Q: What does r2SCAN meta-GGA give for Zn₂La₂CuAgP₄ (Cm)?
A: The lowest ω_opt(Γ) (< 0 if imaginary) is 70.95 1/cm.

Task: estimate the optB88-vdW result for β-GaS (+2% axial strain in the [112̄0] direction).
Answer: lowest ω_opt(Γ) (< 0 if imaginary) 26.86 1/cm